Computed values

Compound & Space group & System & Theory & Result \\
\hline
PtAgCuAl & Pmmm, orthorhombic & -1.6% strain applied along the [010] axis & optB88-vdW & density of states N(E) averaged over approximately E$_{F}$ ± 0.2 eV 0.374 states/eV per atom; mean magnitude of the group velocity on the Fermi surface 7.243 10⁵ m/s; strain energy 0.789 meV atom⁻¹; longitudinal stress in uniaxial tension (+) or compression (−) -0.927 GPa \\
RbC$_{8}$ & P6/mmm, hexagonal & +1% strain applied along the [0001] axis & DFT-LDA & density of states N(E) averaged over approximately E$_{F}$ ± 0.2 eV 0.236 states/eV per atom; strain energy 0.094 meV atom⁻¹; longitudinal stress in uniaxial tension (+) or compression (−) 0.466 GPa \\